DFT results

- Te₂W (R3m): r2SCAN+rVV10 formation energy per atom -0.08 eV per atom [lab value: Te2W (Pmn21): formation enthalpy = -38 kJ/mol (single crystal, 298.15 K, fluorine combustion calorimetry)]